{"compound": "CsKO", "space_group": "F4̄3m, no. 216", "system": "(110)-oriented surface, d_slab = 4.7 Å", "method": "LDA", "IP [eV]": 2.58}
{"compound": "α-CsCl", "space_group": "Pm3̄m, no. 221", "system": "(110)-oriented surface, d_slab = 8.4 Å", "method": "LDA", "E_vac − E_CBM [eV]": 1.21}
{"compound": "NiP", "space_group": "Pbca, no. 61", "system": "(010)-oriented surface, d_slab = 3.4 Å", "method": "PBE", "DOS within ~0.4 eV of E_F [states/eV per atom]": 0.494}
{"compound": "MgZnO₂", "space_group": "P3m1, no. 156", "method": "PBEsol", "cell volume per atom [Å3/atom]": 11.8}